Calculated properties

hexagonal Ti2NSb [P6_3/mmc], (11-20) slab, 8.0 Å thick film by DFT (r2SCAN) → work function 3.92 eV